First-principles data

A neutral Li antisite on the S site (LiS) in Li2SO4 (Cmcm, No. 63) (42-atom cell) was studied in r2SCAN, where its average outward relaxation of the first-neighbor shell around the defect equals -0.089 Å and its largest displacement of a host atom equals 1.105 Å.
Within r2SCAN, a neutral Sc vacancy defect (VSc) (next to 6 Al, 2 Ir and 6 Sc) in Sc4IrAl3 (Pmmm, No. 47) (32-atom cell) is found to have an average outward relaxation of the first-neighbor shell around the defect of -0.127 Å and a largest displacement of a host atom of 0.639 Å.
A neutral Zn-on-Si antisite in Zn2SnSiN4 (I-4) (40-atom cell) was studied in r2SCAN, where its average outward relaxation of the first-neighbor shell around the defect equals 0.214 Å and its largest displacement of a host atom equals 0.216 Å.
Within PBEsol, a neutral Ga antisite on the Fe site (GaFe) (site 4 of 4) in Hf3Fe8Ga (Cm, No. 8) (36-atom cell) is found to have an average outward relaxation of the first-neighbor shell around the defect of 0.031 Å and a largest displacement of a host atom of 0.079 Å.
Within r2SCAN, a neutral W vacancy defect (VW) in HfW2Fe9 (R-3m, No. 166) (36-atom cell) is found to have an average outward relaxation of the first-neighbor shell around the defect of -0.003 Å and a largest displacement of a host atom of 0.117 Å.
A neutral Ti antisite on the Pd site (TiPd) in TiPtPd (Pnma, No. 62) (24-atom cell) was studied in r2SCAN, where its average outward relaxation of the first-neighbor shell around the defect equals 0.008 Å and its largest displacement of a host atom equals 0.242 Å.
Within r2SCAN, a neutral Ti antisite on the Cu site (TiCu) (site 2 of 2) in Ti5Cu3 (P4/mmm, No. 123) (32-atom cell) is found to have an average outward relaxation of the first-neighbor shell around the defect of 0.030 Å and a largest displacement of a host atom of 0.132 Å.
A neutral La vacancy defect (VLa) in Ca2La3Sn3 (P6_3/mcm, No. 193) (32-atom cell) was studied in r2SCAN, where its average outward relaxation of the first-neighbor shell around the defect equals 0.049 Å and its largest displacement of a host atom equals 0.315 Å.